LAK on r²SCAN geometries gives an In atom (neighbours O at 2.01, 2.04, 2.11 and 2.12 Å; nearest metal Ga at 3.05 Å; 2.68 Å from the defect) at an O vacancy (charge +1; the missing O was bonded to 1 In, 2 Ga and 1 Zn; nearest metals Ga at 1.8 Å, Ga at 1.9 Å, In at 2.7 Å, Zn at 2.9 Å and Zn at 3.7 Å) in low-density a-InGaZnO4 model with ρ = 5.24 g·cm⁻³ (remark: a learned potential made the glass; this form is never the stable one in HSE06) an atomic s spin population ρs in the PAW sphere of -0.003 electrons, a p-orbital spin population in the atom's PAW sphere of -0.003 electrons and a nd↑ − nd↓ in the atom's PAW sphere of 0.002 electrons.